DFT results

Crystal  Symmetry  System  measured  Theory  Remark  Result
NbMoN  P4/nmm  -  -  HSE06 hybrid DFT  -  electronic DOS in a window of about ±0.2 eV centered on the Fermi energy 0.248 states/eV per atom; G<sub>VRH</sub> 191.4 GPa; E<sub>VRH</sub> 479.3 GPa; elastic modulus C<sub>11</sub> 615.4 GPa; elastic modulus C<sub>12</sub> 208.7 GPa; elastic modulus C<sub>13</sub> 169.5 GPa
TiRu<sub>2</sub>Al<sub>3</sub>  P4/mmm  on the lattice of TiCo2Al3  -  HISS  -  electronic DOS in a window of about ±0.2 eV centered on the Fermi energy 0.406 states/eV per atom
Ta<sub>5</sub>Rh  P4/mmm  -1% biaxial strain in the (001) plane  -  r2SCAN meta-GGA  -  electronic DOS in a window of about ±0.2 eV centered on the Fermi energy 0.755 states/eV per atom; E<sub>strained</sub> − E<sub>unstrained</sub> 3.514 meV atom⁻¹; mean in-plane stress σ<sub>∥</sub> (positive = tensile) -3.022 GPa
Pb<sub>5</sub>SiC<sub>2</sub>  R3m  -  -  r2SCAN meta-GGA  -  electronic DOS in a window of about ±0.2 eV centered on the Fermi energy 0.230 states/eV per atom
RbMoSeO<sub>6</sub>  P312  +3% uniaxial strain along [11-20]  -  HSE06 hybrid DFT  doubtful: the k-mesh, or the interpolation on it, may be too coarse  electronic DOS in a window of about ±0.2 eV centered on the Fermi energy 0.156 states/eV per atom
CdAg5  F-43m  -  -  DFT-LDA  -  electronic DOS in a window of about ±0.2 eV centered on the Fermi energy 0.351 states/eV per atom
FeB2  Pmmn  on the lattice of RuB2  -  MS-B86bl  -  electronic DOS in a window of about ±0.2 eV centered on the Fermi energy 0.297 states/eV per atom
Mg2ZrIn  P4/mmm  -  -  LDA (VWN)  -  electronic DOS in a window of about ±0.2 eV centered on the Fermi energy 0.609 states/eV per atom
La<sub>4</sub>Cu<sub>3</sub>Ge  Pmm2  +1.6% biaxial strain in the (001) plane  -  HISS  -  electronic DOS in a window of about ±0.2 eV centered on the Fermi energy 0.841 states/eV per atom
Ta<sub>4</sub>NiPd<sub>5</sub>  Cmmm  -  -  HSE12  -  electronic DOS in a window of about ±0.2 eV centered on the Fermi energy 0.430 states/eV per atom
Ni<sub>2</sub>InAuSn<sub>2</sub>  P-4m2  on the lattice of Cu2InAuSn2  -  HSE06 hybrid DFT  -  electronic DOS in a window of about ±0.2 eV centered on the Fermi energy 0.436 states/eV per atom
Hf<sub>3</sub>NbC<sub>2</sub>N<sub>2</sub>  Cmmm  -  -  r2SCAN meta-GGA  -  electronic DOS in a window of about ±0.2 eV centered on the Fermi energy 0.288 states/eV per atom
Hf<sub>4</sub>RhPd  P4/mmm  -  -  r2SCAN meta-GGA  -  electronic DOS in a window of about ±0.2 eV centered on the Fermi energy 0.696 states/eV per atom; unscreened plasma energy averaged over polarisation directions 4.374 eV; intraband plasma frequency ω<sub>p</sub> (E ∥ ab) 4.686 eV; Drude plasma energy ħω_p along the c axis 3.672 eV; direction-averaged ρλ 11.90 10⁻¹⁶ Ω m²; ρ<sub>0λ</sub> within the basal plane 10.99 10⁻¹⁶ Ω m²
SnVS<sub>4</sub>  P2/m  -  -  AM05+SOC  -  electronic DOS in a window of about ±0.2 eV centered on the Fermi energy 0.483 states/eV per atom; highest spin magnetic moment among all atomic sites 0.748 μB; largest absolute orbital contribution to an atom's magnetic moment 0.023 μB
ZrGe  Cm  at 3 GPa  -  DFT (PBEsol)  -  electronic DOS in a window of about ±0.2 eV centered on the Fermi energy 0.527 states/eV per atom
Ge2S2SeTe  P3m1  -  -  HSE06 hybrid DFT  -  electronic DOS in a window of about ±0.2 eV centered on the Fermi energy 0.365 states/eV per atom
Y<sub>2</sub>ZnAl  Fm-3m  -  -  vdW-DF3-opt1  -  electronic DOS in a window of about ±0.2 eV centered on the Fermi energy 0.639 states/eV per atom; mean Fermi velocity ⟨v<sub>F</sub>⟩ 3.528 10⁵ m/s
Ti<sub>2</sub>Ag<sub>2</sub>C  R-3m  -  -  BLYP  -  electronic DOS in a window of about ±0.2 eV centered on the Fermi energy 0.550 states/eV per atom
La<sub>2</sub>InSn<sub>3</sub>Al<sub>4</sub>  Amm2  on the lattice of La2InGa3Al4  -  HSE06 hybrid DFT  -  electronic DOS in a window of about ±0.2 eV centered on the Fermi energy 0.375 states/eV per atom
Sc<sub>4</sub>SnC<sub>2</sub>Sb  P-6m2  -  -  DFT (PBEsol)  doubtful: the average over energy may be far from the value at the Fermi level itself, and can even change the other way  electronic DOS in a window of about ±0.2 eV centered on the Fermi energy 0.365 states/eV per atom
WRuNi2  P4/mmm  -  -  r2SCAN meta-GGA  -  electronic DOS in a window of about ±0.2 eV centered on the Fermi energy 0.670 states/eV per atom; mean Fermi velocity ⟨v<sub>F</sub>⟩ 2.966 10⁵ m/s; unscreened plasma energy averaged over polarisation directions 4.291 eV; intraband plasma frequency ω<sub>p</sub> (E ∥ ab) 4.215 eV; Drude plasma energy ħω_p along the c axis 4.440 eV; direction-averaged ρλ 11.39 10⁻¹⁶ Ω m²
TiMoCN  P-3m1  -  -  DFT (PBEsol)  -  electronic DOS in a window of about ±0.2 eV centered on the Fermi energy 0.542 states/eV per atom; G<sub>VRH</sub> 209.7 GPa; E<sub>VRH</sub> 516.0 GPa; elastic modulus C<sub>11</sub> 570.1 GPa; elastic modulus C<sub>12</sub> 180.2 GPa; elastic modulus C<sub>13</sub> 159.4 GPa
PbCu2O3  Cmmm  on the lattice of BaCu2O3  -  r2SCAN meta-GGA  -  electronic DOS in a window of about ±0.2 eV centered on the Fermi energy 0.324 states/eV per atom
MnGaGe  P4/nmm  -  ordered moment = 1.66 μB (Cu2Sb type, for Mn, M(I) site)  LDA+SOC  -  electronic DOS in a window of about ±0.2 eV centered on the Fermi energy 0.718 states/eV per atom; highest spin magnetic moment among all atomic sites 2.080 μB; largest absolute orbital contribution to an atom's magnetic moment 0.029 μB
WAg  P4/nmm  -  -  HSE06 hybrid DFT  -  electronic DOS in a window of about ±0.2 eV centered on the Fermi energy 0.310 states/eV per atom
C3Si7  Imm2  -  -  r2SCAN meta-GGA  -  electronic DOS in a window of about ±0.2 eV centered on the Fermi energy 0.127 states/eV per atom
Pd7Cu  Fm-3m  -  -  DFT-LDA  doubtful  electronic DOS in a window of about ±0.2 eV centered on the Fermi energy 1.540 states/eV per atom
TaAg<sub>2</sub>Cu<sub>3</sub>  P4mm  at 8 GPa  -  DFT-LDA  -  electronic DOS in a window of about ±0.2 eV centered on the Fermi energy 0.476 states/eV per atom
ordered HfS<sub>0.5</sub>SeTe<sub>0.5</sub>  P3m1  on the lattice of Ge2SSe2Te  -  HSE06 hybrid DFT  -  electronic DOS in a window of about ±0.2 eV centered on the Fermi energy 0.178 states/eV per atom
Cu<sub>2</sub>AsTe  P-6m2  on the lattice of Pd2AsTe  -  r2SCAN meta-GGA  -  electronic DOS in a window of about ±0.2 eV centered on the Fermi energy 0.559 states/eV per atom; mean Fermi velocity ⟨v<sub>F</sub>⟩ 6.789 10⁵ m/s; unscreened plasma energy averaged over polarisation directions 6.839 eV; intraband plasma frequency ω<sub>p</sub> (E ∥ ab) 6.231 eV; Drude plasma energy ħω_p along the c axis 7.915 eV; direction-averaged ρλ 8.751 10⁻¹⁶ Ω m²
TaIrZn  Imm2  -  -  SOGGA  -  electronic DOS in a window of about ±0.2 eV centered on the Fermi energy 0.566 states/eV per atom; mean Fermi velocity ⟨v<sub>F</sub>⟩ 4.737 10⁵ m/s; unscreened plasma energy averaged over polarisation directions 4.917 eV; direction-averaged ρλ 10.74 10⁻¹⁶ Ω m²
vanadium(IV) oxide(R)  -  -  -  vdW-DF-cx  -  electronic DOS in a window of about ±0.2 eV centered on the Fermi energy 0.504 states/eV per atom; spin polarization near the Fermi level 87.85 %; highest spin magnetic moment among all atomic sites 0.979 μB